Computed values

PBEsol ΔSCF on r²SCAN+rVV10 geometries run on GaAs(100)-(2×2), ending in As dimers with one H each, surface As atom (bonded to 2 Ga and As; 0.2 Å below the adsorbate-free surface's top heavy atom) beside reacted SiMe3(NMe2) (turned into C5H16NSi (with H from the slab, with no bond to the surface)), areal coverage of 0.78 per square nanometer (remark: its lab check passed, but had no case like this; other products may be lower) finished: As 3d5/2 chemical shift referenced to the substrate's own As 3d5/2 line = -0.23 eV